Calculated properties

formula, space group, case, functional, result
RhSBr, P3m1, -, LDA, elastic constant C33 30.59 GPa; elastic constant C44 8.52 GPa; Poisson's ratio (Hill average) 0.293
NiRbO6I, No. 149, in the unit cell of KNiO6I, r²SCAN, elastic constant C33 87.87 GPa; elastic constant C44 28.01 GPa; Poisson's ratio (Hill average) 0.300; longitudinal speed of sound in a polycrystal 5.361 km/s; transverse speed of sound in a polycrystal 2.866 km/s; elastic Debye temperature 392.4 K
AlB2NSb2, P3m1, -, r²SCAN, elastic constant C33 269.8 GPa; elastic constant C44 58.63 GPa; Poisson's ratio (Hill average) 0.218; longitudinal speed of sound in a polycrystal 6.365 km/s; transverse speed of sound in a polycrystal 3.822 km/s; elastic Debye temperature 501.3 K
ScRuC2, P4/nmm, -, r²SCAN, elastic constant C33 370.8 GPa; elastic constant C44 44.87 GPa; Poisson's ratio (Hill average) 0.372; longitudinal speed of sound in a polycrystal 6.865 km/s; transverse speed of sound in a polycrystal 3.097 km/s; elastic Debye temperature 458.4 K
Ti4VIn3, I4/mmm, -, r²SCAN, elastic constant C33 133.7 GPa; elastic constant C44 70.13 GPa; Poisson's ratio (Hill average) 0.339; longitudinal speed of sound in a polycrystal 5.060 km/s; transverse speed of sound in a polycrystal 2.495 km/s; elastic Debye temperature 318.9 K
intermetallic W3Ru4Ti, No. 139, -, HSE06, elastic constant C33 484.3 GPa; elastic constant C44 109.6 GPa; Poisson's ratio (Hill average) 0.316; longitudinal speed of sound in a polycrystal 5.779 km/s; transverse speed of sound in a polycrystal 2.995 km/s; elastic Debye temperature 408.0 K
InB2NSb2, No. 156, -, r²SCAN, elastic constant C33 223.8 GPa; elastic constant C44 48.22 GPa; Poisson's ratio (Hill average) 0.233; longitudinal speed of sound in a polycrystal 5.444 km/s; transverse speed of sound in a polycrystal 3.211 km/s; elastic Debye temperature 406.9 K
ordered LaNiSn0.5Si0.5N, No. 99, -, PBEsol, elastic constant C33 235.5 GPa; elastic constant C44 70.90 GPa; Poisson's ratio (Hill average) 0.316; longitudinal speed of sound in a polycrystal 5.278 km/s; transverse speed of sound in a polycrystal 2.739 km/s; elastic Debye temperature 360.2 K